Computed values

* trigonal HfPd2PtTe8 (P3m1), V_Te^× (site 1 of 8), 36-atom cell, μi = μi(pure element): PBEsol E_f 1.3 eV